First-principles data

Crystal & Case & Theory & N 2p character of the vertically ionized orbital [%] & H 1s character of the vertically ionized orbital [%] & C 2p character of the vertically ionized orbital [%] & O 2p character of the vertically ionized orbital [%] & rms radius of the hole orbital for vertical ionization [angstrom] \\
\hline
gaseous Si(OMe)3(dmae) & name: (2-dimethylaminoethoxy)trimethoxysilane & ωB97M-V//ωB97X-D3(BJ) & 64 & 20 & 6 & 4 & 1.6 \\